Simulation summary

| formula | symmetry | case | method | result |
|---|---|---|---|---|
| ZrPtSe4 | P2/m | under 8 GPa | optB88-vdW | calculated band gap 0.00 eV |
| Co2Si | Pnma | - | DFT (PBE) | net magnetic moment μ 0.13 μ_B/atom |